Calculated properties

1. PF3 on the Al/Rh-terminated (110) surface of RhAl at an initial Al(CH3) coverage of 4.0 nm⁻², 1.01 nm² cell: rev-vdW-DF2 (remark: this method missed its lab check on clean surfaces) adsorption energy (negative if bound) -1.78 eV, change in adsorption energy from the clean surface (positive if weaker) -0.04 eV
2. hydroxylated monoclinic ZrO2(-111) with 2.3 terminal OH, 2.3 bridging OH and 2.3 H2O per nm², with WF6 adsorbed, coverage 0.75 per nm², intact: r2SCAN+rVV10 (remark: not checked against measurements; partly dissociated, with a bond stretched by over 18%; a bond of the surface opens) adsorption energy (negative if bound) -2.78 eV
3. CoCp(CO)2 adsorbed on hydroxylated wurtzite ZnO(10-10), with 3.0 terminal OH, 3.0 bridging OH and 3.0 H2O per nm², coverage 0.75 per nm², intact: HSE06-D3//r2SCAN+rVV10 (remark: not checked against measurements) adsorption energy (negative if bound) -0.62 eV
4. SiH2Cl2/β-Si3N4(10-10) with 4.5 NH2 and 4.5 NH per nm², coverage 0.76 per nm², intact: rev-vdW-DF2//r2SCAN+rVV10 (remark: not checked against measurements) adsorption energy (negative if bound) -0.84 eV
5. CH3CH2I adsorbed on Mo(110) in the presence of 1.7 preadsorbed ethylbenzene molecules per nm², 1.75 nm² cell, PhEt: ethylbenzene: optB88-vdW//rev-vdW-DF2 (remark: the same calculation in rev-vdW-DF2 missed its lab check on clean surfaces; the search may have missed a lower arrangement of the layer) adsorption energy (negative if bound) -1.34 eV
6. GeH4 adsorbed on 4H-SiC(0001), with one H on each top Si atom, coverage 1.02 per nm², intact: ωB97M-V//r2SCAN+rVV10 (remark: not checked against measurements) adsorption energy (negative if bound) -0.18 eV
7. EtOH on the clean InAs(110) surface, coverage 0.64 per nm², intact: ωB97M-V//r2SCAN+rVV10 (remark: the same calculation in r2SCAN+rVV10 missed its lab check) adsorption energy (negative if bound) -1.01 eV
8. NH-precovered Ru(0001) (5.7 NH per nm²) with adsorbed RuH2(PF3)4, 1.59 nm² cell: optB88-vdW//rev-vdW-DF2 (remark: the same calculation in rev-vdW-DF2 missed its lab check on clean surfaces; an adsorbed state may be short-lived; only a state on top of the layer, and a chemisorbed one may have been missed; it may split as it lands) adsorption energy (negative if bound) -0.90 eV
9. AlClI2 adsorbed on Al/Cu-terminated η2-CuAl(001) (axes b < c < a): r2SCAN+rVV10//rev-vdW-DF2 (remark: the same calculation in rev-vdW-DF2 missed its lab check) adsorption energy (negative if bound) -2.53 eV, formation energy (against Al(s), HCl(g), HI(g) and H2(g)) -5.45 eV
10. SiH3N(CH3)2 adsorbed on Si-terminated NiSi2(111) precovered with 5.2 CH2CHCH2 per nm², 1.15 nm² cell: rev-vdW-DF2 (remark: this method missed its lab check on clean surfaces; the surface itself rearranges; the layer has a lower arrangement that the search missed; the search may have missed a lower arrangement of the layer) adsorption energy (negative if bound) -0.51 eV
11. adsorbed AlH2F on Al/Ru-terminated RuAl(110): RPBE//rev-vdW-DF2 (remark: the same calculation in rev-vdW-DF2 missed its lab check) adsorption energy (negative if bound) -3.28 eV, formation energy (against Al(s), HF(g) and H2(g)) -3.70 eV
12. NH2 adsorbed on Cu(100) bearing a half-monolayer c(2×2) Cl adlayer in fourfold hollow sites, coverage 0.99 per nm², intact: RPBE (remark: not checked against measurements; a bond of the surface opens) adsorption energy (negative if bound) -0.81 eV
13. OH adsorbed on the clean Ag(111) surface, coverage 0.87 per nm², intact: r2SCAN+rVV10 (remark: this method missed its lab check) adsorption energy (negative if bound) -2.70 eV
14. N2O on an isolated monolayer of WSe2, coverage 0.66 per nm², intact: r2SCAN+rVV10 (remark: not checked against measurements) adsorption energy (negative if bound) -0.18 eV
15. nitrogen adatom on GaAs(110) functionalized with one OH group at each top-layer gallium and one hydrogen atom at each top-layer arsenic, coverage 0.74 per nm²: r2SCAN+rVV10 (remark: not checked against measurements; the surface is metastable, as it has a lower form; at best metastable, as a reacted form is lower in r2SCAN+rVV10; a bond of the surface opens) adsorption energy (negative if bound) -3.15 eV, adsorption energy (against half a free N2 molecule) 1.64 eV
16. SiH2Cl2* on Ni/Si-terminated NiSi(111) precovered with 7.8 Ni*/nm², 1.16 nm² cell: r2SCAN+rVV10//rev-vdW-DF2 (remark: the same calculation in rev-vdW-DF2 missed its lab check on clean surfaces; a pose with a barely broken bond is lower; an adsorbed state may be short-lived; it may split as it lands) adsorption energy (negative if bound) -2.22 eV
17. Al(N(CH3)2)3 adsorbed on Al/Ni-terminated NiAl(110) precovered with 3.7 PF3 per nm², 1.64 nm² cell: RPBE//rev-vdW-DF2 (remark: the same calculation in rev-vdW-DF2 missed its lab check on clean surfaces; the layer rearranges into a higher form than its reference, and a lower one may exist) adsorption energy (negative if bound) 2.10 eV, change in adsorption energy from the clean surface (positive if weaker) 2.85 eV
18. AlH(CH3)2 adsorbed on Al/Sc-terminated Al3Sc(111) precovered with 3.0 (Cp) per nm², 2.03 nm² cell: RPBE//rev-vdW-DF2 (remark: the same calculation in rev-vdW-DF2 missed its lab check on clean surfaces; the surface itself rearranges; may include a further rebuilding of the surface) adsorption energy (negative if bound) -0.30 eV
19. AlI on the Al/Co-terminated (110) surface of CoAl at an initial P coverage of 5.5 atoms nm⁻², 0.91 nm² cell: rev-vdW-DF2 (remark: this method missed its lab check on clean surfaces; the program warned about an electronic state) adsorption energy (negative if bound) -2.95 eV, change in adsorption energy from the clean surface (positive if weaker) 0.13 eV
20. adsorption structure of B2H6 on bare, non-hydroxylated m-HfO2(001), coverage 0.95 per nm², intact: ωB97M-V//r2SCAN+rVV10 (remark: not checked against measurements; the surface is metastable, as it has a lower form; at best metastable, as a reacted form is lower in r2SCAN+rVV10; a bond of the surface opens) adsorption energy (negative if bound) -0.80 eV
21. acetic acid adsorbed on bare diamond(100), with symmetric dimers (2×1), coverage 0.99 per nm², intact: HSE06-D3//r2SCAN+rVV10 (remark: the same calculation in r2SCAN+rVV10 missed its lab check; at best metastable, as a reacted form is lower in r2SCAN+rVV10) adsorption energy (negative if bound) -2.12 eV
22. InMe3 adsorbed on bare α-Al2O3(1-102), coverage 0.82 per nm², intact: RPBE-D3//r2SCAN+rVV10 (remark: not checked against measurements) adsorption energy (negative if bound) -1.40 eV
23. Rh(100) with adsorbed CF3CHO: optB88-vdW//rev-vdW-DF2 (remark: the same calculation in rev-vdW-DF2 missed its lab check) adsorption energy (negative if bound) -1.51 eV, formation energy (against H2O(g), CH4(g), HF(g) and H2(g)) 3.16 eV
24. atomic F adsorbed on Si-terminated PtSi(011) (axes b < a < c) precovered with 12.7 Pt per nm², 1.58 nm² cell: optB88-vdW//rev-vdW-DF2 (remark: the same calculation in rev-vdW-DF2 missed its lab check on clean surfaces; the surface itself rearranges; the layer has a lower arrangement that the search missed; the layer is metastable) adsorption energy (negative if bound) -5.16 eV